Calculated properties

r2SCAN with HSE06 band edges run on La3InO6 (Cmc21), interstitial La, in the growth that favours it most (remark: further charges may be stable) finished: defect formation enthalpy with the Fermi energy at midgap = 1.72 eV
r2SCAN with HSE06 band edges run on Rb3PdH5 (P4/mbm), H vacancy, site 2b at 0 0 0.5, in equilibrium with the phases into which the crystal would decompose (remark: further charges may be stable) finished: defect formation enthalpy with the Fermi energy at midgap = -0.07 eV
r2SCAN with HSE06 band edges run on SrCa5O6 (C2/m), Ho on Ca's site, site 2d at 0 0.5 0.5, in the growth that favours it most finished: defect formation enthalpy with the Fermi energy at midgap = -1.49 eV
r2SCAN with HSE06 band edges run on InMgS₄Y (Imma), Zr(Y), under the most favorable growth conditions for the defect (remark: further charges may be stable) finished: defect formation enthalpy with the Fermi energy at midgap = -0.92 eV